| crystal | case | theory | remark | E_f + E_m (lowest formation energy, long-range migration barrier), q = +1 [eV] |
|---|---|---|---|---|
| H interstitial in low-density amorphous InGaZnO₄ (5.24 g/cm³) | sample mean, E_F at the conduction-band edge, referenced to ½H₂ | HSE | a learned potential made the glass; the activation energy is too high, to judge by measurements | 0.39 |